Calculations on interstitial zinc diffusion in vanadium nitride in P-6m2 with DFT (r2SCAN) yield a q_Bader(Zn) at the transition state of 0.71 e, a m_Zn at the TS of 0.01 Bohr magnetons, a defect relaxation volume in the saddle-point configuration of 19.2 Å³, a nearest zinc-nitrogen distance at the transition state of 1.80 angstrom and a nearest zinc-vanadium distance at the transition state of 2.05 angstrom.
With DFT (r2SCAN), we obtain for an Zn atom dissolved interstitially in amorphous Na2Si2O5 (charge state +2, averaged over the lowest-energy site in each cell) (remark: a learned potential made the glass) an atoms-in-molecules (AIM) charge on Zn of 1.33 e and a M_tot of 0.0 Bohr magnetons.
With r2SCAN on r2SCAN+rVV10 geometries, we obtain for a Zn atom (bonded to 2 C, and to Hf of the surface) of intact adsorbed ZnEt2 on HfO2 (amorphous, 6.7 surface F per nm²) (surface coverage 0.84 nm⁻²) (remark: one small patch, and a learned potential made the glass; the surface is metastable, as it has a lower form; a bond of the surface opens) a ground-state q_Bader(Zn) of 0.89 e, a net Bader charge of the core-ionized zinc atom, core-hole charge included of 1.42 e and a Bader electrons gained by the adsorbate upon core-hole creation (overestimates the charge transfer) of 0.19.
Calculations on Zn_Ni in nickel disilicide in Fm-3m with DFT (r2SCAN) yield a partial charge on zinc from Bader analysis of -0.17 e, a Zn magnetic moment of 0 Bohr magnetons and a d_min(Zn-Si) of 2.44 angstrom.
Calculations on a surface Zn atom (bonded to 4 O; 1.3 Å below the adsorbate-free surface's top heavy atom) beside the adsorbed product of the step O-H* + GaCl3 → O-GaCl2* + HCl on hydroxylated w-ZnO(0001) with a bridging OH coverage of 5.6 nm⁻² (surface coverage 0.92 nm⁻²) with r2SCAN on r2SCAN+rVV10 geometries (remark: the slab has an unscreened polarization field; the product may have lower forms) yield a ground-state q_Bader(Zn) of 1.29 e and a net Bader charge of the core-ionized zinc atom, core-hole charge included of 1.86 e.